Cu$_4$InAu$_3$Sn$_4$ [I$\bar{4}$2m, no. 121] by LAK (remark: doubtful: it includes the strain energy of another functional's geometry) -> mixing energy relative to CuInSn and CuAuSn in the P42/mmc structure 4.942 meV per atom